{"compound": "AgAu3Sn", "space_group": "C2/c", "method": "PBEsol", "remark": "without LO-TO splitting", "maximum zone-center phonon frequency (no LO-TO splitting) [cm⁻¹]": 147}
{"compound": "La2OS2", "space_group": "Cmc21", "system": "(010) surface, 7.6 Å film", "method": "PBEsol", "CBM depth below vacuum [eV]": 2.81}
{"compound": "SnZr8", "space_group": "I4/mmm, no. 139", "method": "MACE-MPA-0 (machine-learned potential)", "frequency of the lowest Γ-point optical mode (negative values denote imaginary frequencies) [cm⁻¹]": 52.86}
{"compound": "Ge5C3", "space_group": "I-42m, no. 121", "method": "BEEF-vdW", "transverse acoustic velocity vT in polycrystalline form [km/s]": 4.247, "Debye temperature derived from elastic moduli [K]": 566.4}